We ran r2SCAN+SOC on Ga on the B site in Mg2Ir5B2As [P4/mbm, tetragonal] (on 1 of 12 sublattice sites) (remark: doubtful: it includes the strain energy of another functional's geometry) and found that its ΔE_sub is 1.50 eV.